Computed values

bare Ru(0001) following hydrogen adsorption, 23.8 × 10¹⁴ cm⁻² H added, removal of one surface atom as RuH(g), 0.76 nm² surface cell by RPBE//r2SCAN+rVV10 (remark: not checked against measurements; an upper bound) => ΔE_rem (minimum over sites found, any ligands supplied by the surface) 5.47 eV
interstitial molecular O₂ in amorphous gallium zinc oxide (Ga:Zn = 1:5), site by a void, relaxed structure for q = 0: triplet O₂, r(O–Zn) = 2.38 Å at one end, no O–metal bond at the other by HISS (remark: a learned potential made the glass; not checked against measurements, and a related check on crystals missed; one site in one model; includes a lasting rearrangement of the glass) => (0/2−) CTL below the CBM 1.39 eV, (−/2−) CTL below the CBM 1.10 eV
O vacancy defect near the interface of an amorphous Al₂O₃ film with a β-Ga₂O₃(-201) substrate, 3.1 Å into the β-Ga2O3 from interface 2, at a site bonded to 3 Ga by hybrid DFT (HSE06) (remark: one site in one model; this method missed its lab check; includes rebonding) => 1D configuration coordinate offset ΔQ, charge states +2/0 14.3 amu^½ Å
non-crystalline SiO₂ with 4.1 surface OH per nm², reaction O-H* + (O)2WF4* → (O)3WF3* + HF (later ligand exchange; following O-H* + WF6 → O-WF5* + HF and then O-H* + O-WF5* → (O)2WF4* + HF; the grafted W is bonded to two O of the surface), 1.45 nm² surface cell by transition-state theory on ωB97M-V//r2SCAN+rVV10 (remark: r2SCAN+rVV10 missed its lab check on barriers; a higher saddle may lie on the way; may be largely strain; one patch of a glass that a learned potential made) => log10(k/s⁻¹) at 100 °C -14.3, log10(k/s⁻¹) at 200 °C -8.8, log10(k/s⁻¹) at 300 °C -5.2, log10(k/s⁻¹) at 400 °C -2.7